{"formula": "polar orthorhombic (Pca21) Hf0.5Zr0.5O2 with Y on 6.25% of the cation sites and compensating vacancies on 1.56% of the O sites", "case": "(111) film at 0% biaxial strain, one quasi-random Hf15Zr15Y2O63 cell, uniform polarization reversal with the polar and spacer layers swapping roles", "xc": "r²SCAN+rVV10", "remark": "this method missed its lab check; real films switch at far lower fields", "intrinsic coercive field from the maximum slope of the switching path, forward [MV/cm]": 10.6, "backward-switching intrinsic E_c, from the steepest gradient of the energy–polarization path [MV/cm]": 8.7}
{"formula": "Si-alloyed polar Pca2₁ ZrO2 with Si on 3.12% of cation sites", "case": "zero stress, single Zr31SiO64 SQS cell, homogeneous polarization switching with polar and spacer layers interchanged", "xc": "DFT (LDA)", "remark": "the same calculation in r2SCAN+rVV10 missed its lab check; real films switch at far lower fields", "intrinsic coercive field from the maximum slope of the switching path, forward [MV/cm]": 8.1, "backward-switching intrinsic E_c, from the steepest gradient of the energy–polarization path [MV/cm]": 8.1}